Calculated properties

With HSE06, we obtain for the V_Ge-F_i associate in diamond-cubic Ge (space group #227) (minimum-energy configuration at every charge state) (remark: a charge isn't stable at this strain) a transition level above the valence band top at +2% biaxial strain in the (001) plane in the most favourable orientation (+1/0) of -0.039 eV.